First-principles data

tetragonal molybdenum disilicide (MoSi2) (#139), cleavage along a (001) plane doped with Cr at Mo sites, C11b structure, 2.44 Cr per nm² or 1 per 4 primitive cells of the plane, charge-neutral cell, cleaved between atomic planes 1.33 Å apart, Si-terminated on both sides
functional: DFT-r2SCAN
cohesive stress at a rigid separation of 2.2 Å: 5.10 GPa